We ran HSE on RhIrMoTa (#47) (remark: doubtful) and found that its mean Fermi velocity is 6.337 10⁵ m/s.
We ran MVS on AgCoLa2 (#123) (remark: doubtful) and found that its mean Fermi velocity is 3.722 10⁵ m/s.
We ran r²SCAN on anti-CdI2-type ditantalum carbide (-4.5% (10-10) biaxial strain, out-of-plane dimension fixed) (remark: doubtful) and found that its mean Fermi velocity is 4.644 10⁵ m/s.
When MgSc2Rh (P4/mmm) (on the lattice of MgSc2Co) is calculated with mBEEF (remark: doubtful), the mean Fermi velocity is 3.061 10⁵ m/s.
We ran LDA (VWN)+SOC on AlAu2Mg (#225) (remark: doubtful) and found that its mean Fermi velocity is 12.86 10⁵ m/s.
When NiCo2W (#123) (uniaxially strained by +2.4% along [001]) is calculated with BEEF-vdW, the mean Fermi velocity is 2.247 10⁵ m/s, the energy relative to the unstrained cell is 4.908 meV/atom and the uniaxial stress, positive in tension is 5.681 GPa.
We ran LAK on SnAg2Mg (#123) (remark: doubtful) and found that its mean Fermi velocity is 10.51 10⁵ m/s.
We ran GGA-PBEsol on ZnPtSr2 (#160) (remark: doubtful) and found that its mean Fermi velocity is 4.246 10⁵ m/s.
We ran rMS-RPBEl on Ag3Ni (#139) and found that its mean Fermi velocity is 5.359 10⁵ m/s.
We ran mTASK on AuIrBa2 (#160) ((0001)-plane biaxial strain: +1.2%) and found that its mean Fermi velocity is 2.371 10⁵ m/s.
When titanium (Ti) (#191) (uniaxially strained by +0.5% along [0001]) is calculated with TPSS, the mean Fermi velocity is 2.227 10⁵ m/s, the energy relative to the unstrained cell is 0.119 meV/atom and the uniaxial stress, positive in tension is 1.228 GPa.
When AlCo3 (Pm-3m) is calculated with GGA-PBEsol, the mean Fermi velocity is 1.561 10⁵ m/s.
When AlPbZnZr (#47) is calculated with optB86b-vdW (remark: doubtful), the mean Fermi velocity is 5.813 10⁵ m/s.
We ran r²SCAN on PtYb (#221) (+2.4% (111) biaxial strain, out-of-plane dimension fixed) (remark: doubtful) and found that its mean Fermi velocity is 0.337 10⁵ m/s.
We ran DFT-LDA on NiAs-type titanium monoantimonide (remark: doubtful) and found that its mean Fermi velocity is 1.856 10⁵ m/s.
We ran N12 on YPo (#194) (remark: doubtful) and found that its mean Fermi velocity is 3.933 10⁵ m/s.